Formula & System & Method & Remark & C 1s BE (vs. E$_{vac}$ of the adsorbate-free surface, one-point calibration to experiment) [eV] \\
\hline
α-cristobalite SiO2(101) with 4.9 single silanols per nm² & C atom (in C7H11HfN; bonded to H, 2 C and Hf; one of 5 alike) of the adsorbed product of the step O-Hf(C5H5)(NMe2)2* + H → O-Hf(C5H5)(NMe2)* + HNMe2 (earlier: HfCp(NMe2)3 binds at O-H and loses NMe2 as HNMe2), coverage 0.61 per nm² & r2SCAN ΔSCF on r2SCAN+rVV10 geometries & its lab check passed, but had no case like this; the product may have lower forms & 289.64 \\